Calculated properties

| Compound | System | Functional | Remark | Longitudinal surface stress along the 5.21 Å edge of the surface cell (negative if compressive) [N/m] | Surface stress ⊥ 5.21 Å cell edge (+ tensile, − compressive) [N/m] | Absolute shear surface stress along the 5.21 Å lattice vector [N/m] |
|---|---|---|---|---|---|---|
| antipolar Pbca HfO₂ (001) slab in vacuum (6 cation layers) | indexed on a 10.0 × 5.2 × 5.0 Å cell, with 2 × (O replaced by NH) on each face per 52 Å² cell | r²SCAN+rVV10 | not checked against measurements | -2.15 | 0.93 | 0.30 |
| a free-standing (100) film of 6 cation layers cut from monoclinic (P21/c) Hf0.5Zr0.5O2 | Hf and Zr in alternate planes, with 2 HCl taken up on each face per 27 Å² cell | r²SCAN+rVV10 | not checked against measurements | -2.76 | 0.70 | 0.01 |